DFT results

formula & system & method & remark & potential energy (relative to the slab at rest and the projectile far away) [eV] \\
\hline
(0001) face of graphite & one impact of a neutral 36 eV Ar atom, incident along the normal, on a line that passes 0.08 Å from C at the top and 1.36 Å from C at the top, slab at 0 K, at the moment of the greatest force on the projectile & r2SCAN+rVV10 on r2SCAN geometries & not checked against measurements; one trajectory, not a mean & 18.15 \\
uncovered W(100) substrate & one impact of a neutral 15 eV He atom, incident along the normal, on a line that passes 0.19 Å from W 1.5 Å below the top and 0.21 Å from W 4.7 Å below the top, slab at 0 K, at the moment of the greatest force on the projectile & r2SCAN+rVV10 on r2SCAN geometries & not checked against measurements; one trajectory, not a mean & 13.91 \\
clean Si(100)-p(2×2) with buckled dimers & one impact of a neutral 50 eV Ar atom, incident along the normal, on a line that passes 1.79 Å from Si at the top and 0.84 Å from Si 1.4 Å below the top, slab at 0 K, at the moment of the greatest force on the projectile & r2SCAN+rVV10 on r2SCAN geometries & not checked against measurements; one trajectory, not a mean & 15.42 \\
monoclinic-phase HfO2(-111) without adsorbates & one impact of a neutral 15 eV Ar atom, incident along the normal, aimed at a point 0.1 Å from the highest Hf atom, on a line that passes 1.69 Å from O at the top and 0.10 Å from Hf 0.9 Å below the top, slab at 0 K, at the moment of the greatest force on the projectile & PBEsol on r2SCAN geometries & not checked against measurements; one trajectory, not a mean & 11.97 \\
uncovered Pt(111) substrate & one impact of a neutral 14.3 eV Xe atom, θ_i = 45° from the normal, impact parameters b_1 = 1.17 Å and b_2 = 1.94 Å (both top-layer Pt), T_s = 0 K, at F_max on the projectile & r2SCAN & not checked against measurements; one trajectory, not a mean & 5.95 \\
rearranged form of amorphous SiO2 with F & one impact of a neutral 35 eV Ar atom, incident along the normal, on a line that passes 0.56 Å from F 1.4 Å below the top and 0.92 Å from Si 2.3 Å below the top, slab at 0 K, at the moment of the greatest force on the projectile & r2SCAN+rVV10 on r2SCAN geometries & not checked against measurements; one trajectory, not a mean; a learned potential made the glass & 11.51 \\
uncovered Mo(110) substrate & one impact of a neutral 25 eV Cl atom, incident along the normal, on a line that passes 0.87 Å from Mo at the top and 0.84 Å from Mo 2.1 Å below the top, slab at 0 K, at the moment of the greatest force on the projectile & PBEsol on r2SCAN geometries & not checked against measurements; one trajectory, not a mean & 10.49 \\